[DFT (PBEsol)] WC-type NbN (P-6m2), (11-20) surface, 7.4 Å film (remark: doubtful: it includes the strain energy of another functional's geometry): surface formation energy = 3.19 J/m²
[DFT (PBE)] Ag3 Ni1 (P4/mmm), (110)-oriented surface, 6.0 Å film (remark: doubtful: it includes the strain energy of another functional's geometry): surface formation energy = 1.01 J/m²
[DFT-LDA] Ge1 Sb2 Se4, neutral selenium vacancy (V(Se)) (site 2 of 4) in a sheet, 28-atom cell (remark: doubtful): ionization potential = 5.05 eV
[DFT (r2SCAN)] Al1 Ga1 N1 P1 (Pmm2), oxygen atom occupying a phosphorus lattice site (O(P)), 12.5% O: mean density of states in a window of roughly ±0.4 eV centred on EF = 0.071 states/eV per atom